First-principles data

Pt2PdIn [No. 123] by r²SCAN => Δ_SC 0.021 meV, superconducting London penetration depth 47 nm, coherence length in the superconducting state 2900 nm, electronic heat capacity coefficient renormalised by electron-phonon coupling 11 mJ/(K² mol of formula units), D(E_F) including both spins 0.87 per eV per atom, free-carrier plasma frequency 5.0 eV